Calculated properties

Within r2SCAN, Cr₄InGeC₂ (101̄1) in P6₃/mmc, No. 194 is found to have a surface energy of 1.63 J/m².
The (041) surface of Zn2SnSb2 in Cmcm was studied in r2SCAN+rVV10, where its surface energy equals 0.53 J/m².
Ce₂MnSe₄ (201̄) in P2₁, No. 4 was studied in r2SCAN, where its surface energy equals 0.46 J/m².
The (010) surface of Y2Rh3AuHg2 in Pm was studied in r2SCAN+rVV10, where its surface energy equals 1.43 J/m².
Cs₂CdSe₃ (031) in Cc, No. 9 was studied in r2SCAN+rVV10, where its surface energy equals 0.30 J/m².
Within r2SCAN, Ir₃B (101̄7) in R3̄c, No. 167 is found to have a surface energy of 2.01 J/m².
Within r2SCAN, AgScO₂ (101̄7) in R3̄m, No. 166 (remark: perhaps lowered by a distortion) is found to have a surface energy of 1.03 J/m².
Within r2SCAN, Mn₂CoAlC (110) in P4/mmm, No. 123 is found to have a surface energy of 2.09 J/m².
Within r2SCAN+rVV10, the (110) surface of Mn2TiGe in Fm-3m is found to have a surface energy of 1.77 J/m².
Within r2SCAN+rVV10, BaIn₂BiSb (011̄8) in R3̄m, No. 166 is found to have a surface energy of 0.41 J/m².
Within r2SCAN, LiTh₃SbO₅ (001) in P4/nmm, No. 129 is found to have a surface energy of 0.86 J/m².
ZrOsSi (112̄2) in P6̄2m, No. 189 was studied in r2SCAN, where its surface energy equals 2.50 J/m².
manganese(II) sulfide (011) in Ibam, No. 72 was studied in r2SCAN, where its surface energy equals 0.38 J/m².
Within r2SCAN, SmRu₂B₂ (101) in Fddd, No. 70 is found to have a surface energy of 2.00 J/m².
NbV₂Mn₆ (100) in Fmmm, No. 69 was studied in r2SCAN, where its surface energy equals 1.91 J/m².
Ca₈FeBi₃ON₂ (101) in P4/mmm, No. 123 was studied in r2SCAN+rVV10, where its surface energy equals 0.86 J/m².
Within r2SCAN, lithium hexafluoroarsenate (112̄6) in R3̄, No. 148 is found to have a surface energy of 0.22 J/m².
BeB₉O₁₃(OH)₃ (210) in P1, No. 1 was studied in r2SCAN, where its surface energy equals 0.63 J/m².
The (012) surface of TeS2 in P212121 was studied in r2SCAN+D4, where its surface energy equals 0.12 J/m².
Within r2SCAN, Mg₂Mn₂C₃ (201̄) in C2/m, No. 12 is found to have a surface energy of 1.53 J/m².
Within PBEsol, Co₂Rh (210) in Pnma, No. 62 is found to have a surface energy of 2.56 J/m².
MoCr₂Mn₂ (114) in I4/mmm, No. 139 was studied in r2SCAN+rVV10, where its surface energy equals 2.80 J/m².
Within r2SCAN, LiNbO3-type lead nickelate (0001) is found to have a surface energy of 0.84 J/m².
The (131) surface of Nb3SiC in Cmcm was studied in r2SCAN, where its surface energy equals 2.39 J/m².
Within r2SCAN+rVV10, Bi₂FeMoO₇ (221̄) in Cc, No. 9 (remark: may be polar) is found to have a surface energy of 0.82 J/m².
MnGeO₄ (021) in Pmn2₁, No. 31 was studied in r2SCAN+U (remark: may be polar), where its surface energy equals 1.26 J/m².
CuReN₂ (101̄1) in P6₃/mmc, No. 194 was studied in r2SCAN (remark: may be polar), where its surface energy equals 2.57 J/m².
MnV₁₁N₆ (112) in Cm, No. 8 was studied in r2SCAN, where its surface energy equals 2.49 J/m².
Within r2SCAN, LiFeSe₂ (011̄1) in P3m1, No. 156 is found to have a surface energy of 0.26 J/m².
Ge₃MoO₈ (201̄) in C2/m, No. 12 was studied in r2SCAN, where its surface energy equals 1.09 J/m².
tetragonal sodium thioantimonate (001) was studied in r2SCAN, where its surface energy equals 0.28 J/m².
Within r2SCAN, ScFe₂Ir₄Zn (112) in P4/mmm, No. 123 is found to have a surface energy of 2.26 J/m².